DFT results

crystal; space group; system; functional; ΔE_ads(CO) at the HSE06 level [eV]
Zr3N2; R-3c; (01-12) surface; the study of adsorption in HSE06 (starting from r2SCAN's structures); -2.087